{"compound": "reaction of the OH⁻ anion with In(OH)2(H2O)–NH2 (model compound for InN) that cleaves the In–N linkage in water", "system": "3 further explicit waters, etchant at 1 mol/L, hydrolysis", "method": "ωB97M-V/SMD//B3LYP-D4", "remark": "this method missed its lab check; the metal has fewer neighbors than in many solids, so may react far more easily than its film; the metal may hold too few waters; ωB97M-V's barriers on metals are below measured ones", "gas-phase electronic term ΔE‡_gas of the Gibbs energy of activation at 25 °C [kJ/mol]": 27.1, "continuum solvation contribution to the Gibbs energy of activation at 25 °C [kJ/mol]": 9.6, "ΔZPE‡ at 25 °C [kJ/mol]": -4.6, "thermal enthalpy contribution to the Gibbs free energy of activation at 25 °C [kJ/mol]": 1.2, "entropic barrier −TΔS‡ at 25 °C [kJ/mol]": -5.4}
{"compound": "H⁺ bonded to N at the 180° (10-10) domain wall in wurtzite AlN", "system": "the zigzag inversion boundary IDB*, charge +1, one defect per 185 Å² of wall, wall moving held flat", "method": "r2SCAN on r2SCAN+rVV10 geometries", "remark": "not checked against measurements", "DW migration barrier, defect-free, same wall area [eV]": 6.017}
{"compound": "C", "space_group": "Fd-3m", "system": "interstitial Li, in the lowest form on its migration path", "method": "DFT-PBEsol", "remark": "the same calculation in r2SCAN missed its lab check", "diagonal component of the isotropic elastic dipole tensor, P_11 = P_22 = P_33 (charge state +1, E_F at VBM, positive for lattice expansion) [eV]": 15.3}
{"compound": "3C-carborundum", "space_group": "F-43m", "system": "Ru interstitial migration, path: the lowest for long-range travel, charge +2", "method": "DFT-HSE06", "remark": "a rival form or path lies close; not checked against measurements", "lowest principal value of the elastic dipole difference, saddle point minus orientation-averaged ground state (positive = expansive) [eV]": -3.6, "intermediate principal component of the activation elastic dipole, saddle point minus orientation-averaged ground state (positive if it expands the crystal) [eV]": 3.7, "highest principal value of the activation elastic dipole tensor (saddle point minus orientation-averaged ground state, positive for expansion) [eV]": 12.4}
{"compound": "the (22-41)[1-100] symmetric tilt grain boundary in hcp Hf", "method": "RPBE", "remark": "not checked against measurements; the work of separation may be too high; may not be converged; may depend on the cell's size", "work of separation per unit area [J m-2]": 2.92}
{"compound": "amorphous indium-gallium oxide (1:2 In:Ga)", "system": "In atom (with a share of the trapped electrons; neighbours O at 2.06, 2.18, 2.21 and 2.35 Å; nearest metal In at 2.77 Å; 3.78 Å from the defect) at interstitial H (charge -1; as a hydroxyl; nearest metals Ga at 2.3 Å, Ga at 2.5 Å, In at 2.7 Å, Ga at 2.9 Å and In at 3.1 Å)", "method": "HSE06 on r2SCAN geometries", "remark": "such values missed their lab check, which had only other elements; a learned potential made the glass; metals trap two of the electrons, and in HSE06 such forms are almost never as stable as charge +1", "C_Q (e²qQ/h) of ¹¹⁵In [MHz]": 329, "η_Q": 0.87}
{"compound": "reaction CpH* → (Cp)* + H* on Rh(111) precovered with 7.9 CO per nm²", "system": "1.01 nm² cell", "method": "rev-vdW-DF2", "remark": "not checked against measurements", "reaction energy relative to isolated adsorbed species, without coadsorbate interactions [eV]": -0.47}
{"compound": "COH* dissociation to OH* + C* over the Si-terminated C54-TiSi2(111) slab", "method": "r2SCAN+rVV10//rev-vdW-DF2", "remark": "not checked against measurements; the surface itself rearranges", "reaction energy relative to isolated adsorbed species, without coadsorbate interactions [eV]": -1.68}
{"compound": "aqueous cleavage of the Ge-O bond of GeH3-OH by H2O2 (keeping its O-O bond)", "system": "3 further explicit waters, etchant at 1 mol/L, associative path", "method": "LC-ωPBE-D3(BJ)/SMD//B3LYP-D4", "remark": "this method missed its lab check; the change with temperature is unreliable", "common logarithm of the transition-state theory (TST) rate per bond per second in 1 molar etchant at 80 °C": -1.9}
{"compound": "InGaZnO4 in a low-density amorphous state at 5.24 g/cm³", "system": "O atom (bonded to 2 In and 1 Ga; 3.99 Å from the defect) at an O vacancy holding two H (charge 0; as two H on metals; the missing O was bonded to 2 In and 2 Zn; nearest metals Zn at 2.1 Å, In at 2.2 Å, Zn at 2.6 Å, In at 3.2 Å and Ga at 3.4 Å)", "method": "DFT-r2SCAN", "remark": "such values missed their lab check; a learned potential made the glass; includes a lasting rearrangement of the glass", "C_Q(¹⁷O) [MHz]": 5.12, "η_Q": 0.62}
{"compound": "H3PO4 + In(OH)2(SbH2)(H2O) → P(O)(OH)2(OIn(OH)2(H2O)) + SbH3 in water", "system": "undissociated molecules at 1 mol/L in pure water, no explicit solvent", "method": "r2SCAN-D4/SMD//B3LYP-D4", "remark": "checked against only a few measurements", "Gibbs free energy change for the reaction at 25 °C [kJ/mol]": 11.3}
{"compound": "M-phase (P21/c) Hf0.5Zr0.5O2 (110) film with 8 layers of metal ions and vacuum on both sides", "system": "Hf and Zr in alternate planes, at +1.5% biaxial strain, bare", "method": "r2SCAN+rVV10", "remark": "not checked against measurements; the k-mesh can miss a band edge", "E_vac − E_CBM(bulk) at the surface with the higher vacuum level [eV]": 1.82, "EA (bulk band edge, lower-vacuum-level surface) [eV]": 1.79}
{"compound": "reaction SiI* + H* → HI* + Si* on Ru/Si-terminated CsCl-type RuSi(110)", "method": "rev-vdW-DF2", "remark": "this method missed its lab check", "energy barrier measured from the isolated adsorbed reactants [eV]": 1.44}
{"compound": "(101)-oriented α-cristobalite SiO2 with a single-silanol surface concentration of 4.9 × 10¹⁴ cm⁻²", "system": "Si atom (in Cl5Si2; bonded to 2 Cl and Si, and to O of the surface) of the adsorbed product of the step O-H* + Si2Cl6 → O-Si(SiCl3)Cl2* + HCl (SiCl3 = trichlorosilyl), coverage 0.61 per nm²", "method": "r2SCAN+rVV10", "remark": "the product may have lower forms", "distance from Si to its nearest bonded Cl neighbour [angstrom]": 2.02, "longest Si–Cl bond length [angstrom]": 2.05, "d_Si-Si [angstrom]": 2.34, "length of the Si-O bond to the substrate [angstrom]": 1.60, "height above the topmost non-hydrogen atom of the adsorbate-free surface [angstrom]": 1.6}
{"compound": "transition state of the gas-phase silylation Ir(acac)(cod) + SiH4 → Ir(SiH3)(cod) + Hacac", "system": "singlet path, step 1 of 2; Hacac: acetylacetone (enol), acac: acetylacetonate, cod: 1,5-cyclooctadiene", "method": "ωB97X-D3(BJ)", "d(H–O) for the bond formed by the reaction [angstrom]": 2.41, "Mayer bond order (MBO) of the H–O bond created during the reaction": 0.00}
{"compound": "molybdenum", "space_group": "Im-3m", "system": "tantalum on a molybdenum site at a coherent twin boundary (CTB) on (112)", "method": "DFT-r2SCAN", "Q_Bader(Ta), site nearest the fault plane [e]": 0.61, "nearest-neighbour distance of Ta at the site closest to the fault plane [angstrom]": 2.757, "net atomic charge of Ta from Bader analysis, far from the fault [e]": 0.61, "nearest-neighbor distance of Ta far from the fault [angstrom]": 2.751, "relaxation volume far from the fault [Å³]": 2.0}
{"compound": "gaseous AlF3", "system": "name: aluminium trifluoride", "method": "ωB97M-V//ωB97X-D3(BJ)", "F 2p character of the orbital vacated on vertical ionization [%]": 100, "hole-orbital RMS radius (vertical ionisation) [angstrom]": 1.8}
{"compound": "anatase-phase TiO2 in which tin replaces 1 of the titanium atoms in 8 formula units", "system": "(001) film at 0% biaxial strain, space group P-42m, the ideal anatase cell's axes a ≤ b", "method": "DFT (LDA)", "remark": "not checked against measurements", "lattice parameter along the a axis [angstrom]": 3.758, "b lattice parameter [angstrom]": 3.758, "unit-cell edge length c [angstrom]": 9.667, "unit-cell volume per formula unit (V/Z) [Å³]": 34.13}
{"compound": "SiON wet-etch step in which OH⁻ cleaves the Si-O bond of the model cluster SiF3-OSi(NH2)3 in water", "system": "3 further explicit waters, etchant at 1 mol/L, associative path", "method": "ωB97M-V/C-PCM//B3LYP-D4", "remark": "this method missed its lab check; in ωB97M-V/SMD it lies below a neighboring minimum, so is no barrier from that side", "Gibbs energy ΔG at 25 °C of transition state 2 (2 hydrogen transfers) referenced to infinitely separated reactants [kJ/mol]": 10.3, "ΔG‡ for Si-O bond formation via TS3 measured from the separated reactants at 25 °C [kJ/mol]": -34.4, "free energy of the H-transfer transition state TS4 relative to the isolated reactants at 25 °C [kJ/mol]": -39.2}
{"compound": "bare Cu(100) surface", "system": "ordered monolayer of the amine C8H19N (R-NH2 → RNH2*, R = octyl), 5.26 molecules per nm², 2 per cell", "method": "rev-vdW-DF2", "remark": "not checked against measurements", "grafting energy per molecule from the vapour onto the ungrafted surface (favourable when negative) [eV]": -1.21, "area-normalised energy of reaction between the uncoated substrate and the vapour (negative when exothermic) [eV/nm²]": -6.3, "bare-surface work function Φ_0 [eV]": 4.81}
{"compound": "W(NtBu)2(NMe2)2 adsorbed on bare Ru(0001)", "system": "coverage 0.63 per nm², intact", "method": "r2SCAN+rVV10", "remark": "partly dissociated, with a bond stretched by over 18%; at best metastable, as a reacted form is lower in r2SCAN+rVV10", "deformation energy of the surface [eV]": 0.48, "adsorbate deformation energy [eV]": 6.76, "interaction term of the adsorption energy, with adsorbate and surface in their deformed geometries [eV]": -11.29, "nonlocal dispersion component of E_ads [eV]": -1.94}
{"compound": "the reaction cyclo[CH(SiI)CHCHCHCH]* → (Cp)* + SiI* on Si-terminated hexagonal MoSi2(10-11)", "method": "rev-vdW-DF2", "remark": "this method missed its lab check; the surface itself rearranges", "forward activation barrier from the adsorbed reactant [eV]": 0.97}
{"compound": "clean Si(001)-(2×1) with one Sb atom in the nearest equivalent top-layer site not bonded to the reaction site", "system": "reaction Si2H6(g) → Si2H5* + H* (dissociative adsorption) at the two atoms of one dimer (bare Si and bare Si), 2.36 nm² cell", "method": "HSE06-D3(BJ)//r2SCAN+rVV10", "remark": "not checked against measurements", "adsorption energy before reaction, E(adsorbed) − E(separated) [eV]": -0.78, "energy of reaction, from isolated reactants to product [eV]": -2.78}
{"compound": "gaseous IrCp(py)⁺", "system": "doublet, rearranged, cation of: (cyclopentadienyl)(pyridine)iridium", "method": "ωB97X-D3(BJ)", "net atomic charge of iridium in the Hirshfeld scheme [e]": 0.26, "Hirshfeld spin population on the Ir atom": 0.41}